[PBEsol] orthorhombic Mg7ZnO8 (Pmmm), neutral Mg-site vacancy (site 2 of 4), 32-atom simulation cell: net μ_spin per cell = 2.001 Bohr magnetons, maximum local spin moment = 0.188 Bohr magnetons
[rVV10+U+SOC] rhombohedral MgPtO3 (R3c), Cu at the Mg position, substitution level 1/8: net μ_spin per cell = 0.994 Bohr magnetons, maximum local spin moment = 0.790 Bohr magnetons, maximum on-site orbital magnetic moment (absolute value) = 0.010 Bohr magnetons
[r2SCAN] LiGaMn2O6 (R3), neutral O vacancy (site 1 of 2), 40-atom cell: net μ_spin per cell = 26 Bohr magnetons, maximum local spin moment = 3.193 Bohr magnetons
[PBEsol] α-CuI2O6, Cr at the Cu position, substitution level 1/4: net μ_spin per cell = 5 Bohr magnetons, maximum local spin moment = 2.417 Bohr magnetons